Ni$_{3}$P (001) in No. 82, non-spin-polarized | r2SCAN | E$_{vac}$ − E$_{F}$: 5.03 eV
Fe2CoAl in Immm, (010) surface | r2SCAN | E$_{vac}$ − E$_{F}$: 4.90 eV
La$_{3}$Ni$_{2}$B$_{2}$N$_{3}$ (110) in No. 139, non-spin-polarized | r2SCAN | E$_{vac}$ − E$_{F}$: 2.51 eV
BaGdZn$_{2}$Ge$_{2}$ (10-12) in No. 194 | r2SCAN | E$_{vac}$ − E$_{F}$: 2.83 eV
Ti2Ta3W in P-1, (112) surface | r2SCAN | E$_{vac}$ − E$_{F}$: 4.72 eV
Ca$_{3}$CoRhO$_{6}$ (11-20) in No. 167 | r2SCAN | E$_{vac}$ − E$_{F}$: 3.17 eV
CaNi$_{4}$As$_{2}$ (211) in No. 136, non-spin-polarized | r2SCAN | E$_{vac}$ − E$_{F}$: 4.03 eV
HgTi$_{3}$N$_{2}$ (0001) in No. 194 | r2SCAN | E$_{vac}$ − E$_{F}$: 3.87 eV